First-principles data

Task: estimate the r²SCAN result for rhombohedral Hg3ZnSTe3 [R3m].
Answer: reflectance at 589 nm 34.34 %, refractive index at 589 nm 3.463, extinction coefficient at 589 nm 1.086, refractive index at 193 nm 1.797 and extinction coefficient at 193 nm 2.039

Q: What does GGA-PBEsol give for tetragonal BaAuZn2Si [I4mm]?
A: The bulk modulus is 73 GPa.

Task: estimate the PET-OMat-S (machine-learned potential) result for hexagonal Sr2CoCuP2 [P-6m2] (remark: without LO-TO splitting).
Answer: highest zone-center phonon frequency 298 cm-1

Q: What does HSE give for tetragonal ordered K0.6Na0.4Br [I4/mmm] (lattice parameters set to K3In2Br5 values)?
A: The calculated smallest direct gap is 5.028 eV.

Task: estimate the MACE-MPA-0 (machine-learned potential) result for tetragonal Zn2TiO4.
Answer: formation energy -2.3 eV/atom
When Zn2TiO4 (P4322) is measured, the formation enthalpy is -1649.8 kJ/mol, or -2.4427 eV/atom (tetragonal, 298 K).

Task: estimate the PET-MAD-S 1.6 (machine-learned potential) result for rhombohedral Cd5HgSSe5 [R3] (remark: without LO-TO splitting).
Answer: highest zone-center phonon frequency 256 cm-1

Task: estimate the MS2 result for a 2D form of HfZrTi2Se8 (uniaxially strained in-plane by +1%, normal to a shortest lattice vector, remaining dimensions unchanged).
Answer: electron affinity 5.3 eV

Q: What does r2SCAN+rVV10 give for monoclinic PtS2O8 [C2/m] (remark: doubtful)?
A: The hole mass (harmonic mean over directions) is 4.235 m_e.

Q: What does LDA give for trigonal CdZn5Se4Te2 [P31m] (-1.6% equibiaxial strain in (0001))?
A: The hole mass (harmonic mean over directions) is 0.213 m_e.

Task: estimate the HSE result for trigonal HfAlNbN3 [P-3m1] (P-3m1 ordered phase, 0% dissimilar pairs) (remark: doubtful: it includes the strain energy of another functional's geometry).
Answer: energy relative to the P3m1 order -0.238 meV/atom

Q: What does GGA-PBEsol give for monoclinic ScMo5 [C2/m]?
A: The volume is 16 Å³/atom.

Q: What does rVV10 give for monoclinic C4H8N2O3 [P21] (at a pressure of 3 GPa) (remark: doubtful)?
A: The hole mass (harmonic mean over directions) is 2.310 m_e.

Task: estimate the MACE-MPA-0 (machine-learned potential) result for tetragonal NbRhAu [I4mm].
Answer: formation energy -0.3 eV/atom

Task: estimate the r²SCAN result for monoclinic Cr2MoMnO8 [Cm].
Answer: density 4.554 g/cm³, mean distance to the nearest neighbour 1.852 Å, lattice constant a 12.10 Å, lattice constant b 3.829 Å, lattice constant c 6.319 Å and β of the conventional cell 107.5 °

Q: What does rVV10 give for triclinic C20H20S2 [P-1] (remark: doubtful: two programs disagree under rVV10)?
A: The mean electron effective mass is 2.48 m_e.

Q: What does HSE give for trigonal In2Ga3Al3As8 [P3m1] (P3m1 ordered phase, 30% dissimilar pairs)?
A: The formation energy is -0.5 eV/atom.

Task: estimate the BLYP result for K2Cu [P6/mmm] (remark: doubtful: it includes the strain energy of another functional's geometry).
Answer: formation energy 0.3 eV/atom

Q: What does r²SCAN give for orthorhombic LaPdGaSi [Cmcm]?
A: The formation energy is -0.9 eV/atom.

Task: estimate the r²SCAN result for monoclinic Cu2HgPbS3Se [Cm].
Answer: lattice constant a 8.036 Å, lattice constant b 8.075 Å, lattice constant c 6.946 Å, density 6.406 g/cm³ and mean distance to the nearest neighbour 2.382 Å

Q: What does HSE give for orthorhombic ZrFeS2 [Pmma] (remark: not the ground state)?
A: The calculated band gap is 0.0 eV.

Q: What does GGA-PBEsol give for spinel-type Li2MoO4?
A: The shear modulus (Hill average) is 38.44 GPa, the Young's modulus (Hill average) is 97.87 GPa, the elastic constant C11 is 107.3 GPa, the elastic constant C12 is 54.17 GPa and the elastic constant C44 is 49.25 GPa.

Q: What does MACE-MPA-0 (machine-learned potential) give for hexagonal Ti2Sn [P63/mmc]?
A: The bulk modulus is 138 GPa.

Q: What does HSE give for orthorhombic PbCO3 [Pmmn]?
A: The mean electron effective mass is 1.49 m_e.

Q: What does HSE give for orthorhombic Pb2MgSe3 [Immm] (+1% equibiaxial strain in (001))?
A: The longest distance from Se to its first shell of neighbours is 3.163 Å and the strain normal to the (001) plane is -0.669 %.